Computed values

rev-vdW-DF2//r2SCAN+rVV10 run on amorphous Si3N4 with 4.3 NH2 and 4.3 NH per 100 Å² of surface, tetrakis(dimethylamido)hafnium adsorbed on a full inhibitor layer of butanoic acid (bound by nPrCOOH + NH2* → C4H7O2* + NH3; 4.3 per nm²), 1.16 nm² cell (remark: not checked against measurements; one patch of a glass that a learned potential made; the slab has a lower form) finished: molecular adsorption energy (negative if bound) = -0.68 eV
ωB97M-V//r2SCAN+rVV10 run on amorphous SiO2 film surface with an areal OH density of 4.1/nm², TiCl4 adsorbed on a full inhibitor layer of acetic acid (bound by AcOH + OH* → C2H3O2* + H2O; 3.4 per nm²), 1.45 nm² cell (remark: not checked against measurements; one patch of a glass that a learned potential made; the slab has a lower form) finished: molecular adsorption energy (negative if bound) = -0.87 eV
r2SCAN+rVV10 run on bare Ru(0001), bis(ethylcyclopentadienyl)ruthenium adsorbed on a full inhibitor layer of diethyl sulfide (bound by Et2S → C2H5S* + C2H5*; 2.5 per nm²), less one molecule per cell,, 1.57 nm² cell (remark: not checked against measurements; the inhibitors move aside, over an unknown barrier) finished: molecular adsorption energy (negative if bound) = -1.01 eV
optB88-vdW//r2SCAN+rVV10 run on clean (110) facet of Mo, MoCl5 adsorbed on a full inhibitor layer of 2,2,6,6-tetramethyl-3,5-heptanedione (enol) (bound by Hthd → C11H19O2* + ½ H2; 1.3 per nm²), less one molecule per cell,, 1.54 nm² cell (remark: not checked against measurements; its electronic state is in doubt) finished: molecular adsorption energy (negative if bound) = -6.72 eV
rev-vdW-DF2//r2SCAN+rVV10 run on pristine TiN(100), RuO4 adsorbed on a full inhibitor layer of acetylacetone (enol) (bound by Hacac → C5H7O2* + ½ H2; 3.4 per nm²), 1.78 nm² cell (remark: not checked against measurements; it binds more strongly between the inhibitors; its electronic state is in doubt; the adsorbed precursor is ionized, so this holds only at about one per cell) finished: molecular adsorption energy (negative if bound) = -1.37 eV
ωB97M-V//r2SCAN+rVV10 run on amorphous Al2O3 with 7.2 OH per nm², tricarbonyl(trimethylenemethane)ruthenium adsorbed on a full inhibitor layer of acetic acid (bound by AcOH + OH* → C2H3O2* + H2O; 5.4 per nm²), 1.11 nm² cell (remark: not checked against measurements; one patch of a glass that a learned potential made; the reference layer relaxed to a lower form; the slab has a lower form) finished: molecular adsorption energy (negative if bound) = -0.60 eV
optB88-vdW//r2SCAN+rVV10 run on clean (110) facet of W, methoxo(methyl)bis(methylcyclopentadienyl)hafnium adsorbed on a full inhibitor layer of ethanol (bound by EtOH → C2H5O* + ½ H2; 6.7 per nm²), 1.48 nm² cell (remark: not checked against measurements) finished: molecular adsorption energy (negative if bound) = -0.95 eV